zinc-blende InSb [F-43m, cubic], Pd_{i} by r2SCAN+rVV10 → Bader charge on Pd for defect charge state q = 0 -0.43 e
normal spinel MgAl2O4, Pd_{i} by r²SCAN → Bader charge on Pd for defect charge state q = +3 1.21 e, Bader charge on Pd for defect charge state q = +2 0.90 e, Bader charge on Pd for defect charge state q = +1 0.40 e, Bader charge on Pd for defect charge state q = 0 -0.26 e, Bader charge on Pd for defect charge state q = -2 -1.45 e
Si2CN4 [Aea2, orthorhombic], Pd_{C} by r²SCAN (remark: this charge state isn't settled) → Bader charge on Pd for defect charge state q = +2 0.91 e, Bader charge on Pd for defect charge state q = +1 0.88 e, Bader charge on Pd for defect charge state q = 0 0.79 e, Bader charge on Pd for defect charge state q = -1 0.54 e, Bader charge on Pd for defect charge state q = -2 0.42 e, Bader charge on Pd for defect charge state q = -3 0.27 e